First-principles data

HSE06 run on GeSi7 (P-43m) finished: calculated least direct gap = 0.96 eV
r²SCAN run on Ca4Rh7Sb6 (Im-3m) finished: energy of formation = -0.8 eV/atom
r²SCAN run on TaNi3Ir4 (I4/mmm), (114) surface finished: work function = 5.1 eV
vdW-DF-cx run on InSiTe3 (P-31m) finished: volume = 30 Å³/atom
HSE06 run on CuGa2AsTe2 (I-4m2) finished: calculated band gap = 0.9 eV
HSE06+D3 run on CdBeS2 (Pna21) finished: calculated least direct gap = 3.74 eV, calculated band gap with spin-orbit coupling = 3.72 eV, density = 4.20 g/cm³, energy above competing phases = 26 meV/atom
r²SCAN run on CaNb15N16 (Fmm2) finished: volume = 11 Å³/atom
the study of a defect in HSE06 (with r²SCAN's lattice and size correction) run on Bi14MoO24 (P1), Ge incorporated on the Bi sublattice finished: defect's donor level by HSE06, below the conduction-band bottom = 1.21 eV, defect's acceptor level by HSE06, above the valence-band top = 2.70 eV, defect's deepest level by HSE06, from the nearer band edge = 1.21 eV
r²SCAN+rVV10 run on CoNiSb6 (C2/m) finished: bulk modulus = 89 GPa
HSE06 run on Be2SeS (P-4m2) finished: calculated band gap = 3.4 eV
r²SCAN run on Tm2Ni12As7 (P-6) (remark: 4f levels left out) finished: calculated band gap = 0.0 eV
r²SCAN run on BaAl4 (I4/mmm), (112) surface finished: surface energy = 0.8 J/m2